Simulation summary

compound; symmetry; functional; result
Sr2GaGeAs; P21/m; r2SCAN+rVV10; "bulk over shear modulus 1.82; longitudinal sound speed 3.81 km/s; transverse sound speed 2.14 km/s; mean sound speed 2.39 km/s; Debye temperature 231 K; minimum lattice thermal conductivity 0.48 W/(m K)"
BaAu₄In; C2/m, No. 12; DFT (r2SCAN); "reflectance (450 nm) 56 %; reflectance (550 nm) 62 %; reflectance (633 nm) 67 %; reflectance (650 nm) 68 %"
YbFe₄Al₈; I4/mmm, No. 139; DFT (r2SCAN); "interband ε2 (0.5 eV) 73; interband ε2 (0.75 eV) 38; interband ε2 (1 eV) 32; interband ε2 (1.25 eV) 29; interband ε2 (1.5 eV) 23; interband ε2 (2 eV) 15"
Ca2H2(CN2); P-3m1; DFT (r2SCAN); volume 14 Å³/atom